Computed values

Task: estimate the PET-MAD-S 1.6 (machine-learned potential) result for LiInO2 (I4_1/amd) (+3.6% biaxial strain in the (001) plane).
Answer: energy relative to the unstrained cell 17.74 meV/atom and mean in-plane stress, positive in tension 6.891 GPa